Computed values

formula	space group	method	electrical resistivity at 300 K [μΩ cm]
ZrNbMoIr	F-43m	DFT (r2SCAN)	14.4
SrRuRhSi2	I-4m2	DFT (PBEsol)	19.0